Calculated properties

r²SCAN predicts that Ge substituting for B in SrInB2O6 [R-3] (1 in 8) has a density of states N(E) averaged over approximately E$_F$ ± 0.4 eV of 0.431 states/eV per atom. r²SCAN gives substitutional Sr on the Ba site in BaCuSn [P4/nmm] (1 in 8) a density of states N(E) averaged over approximately E$_F$ ± 0.4 eV of 0.566 states/eV per atom.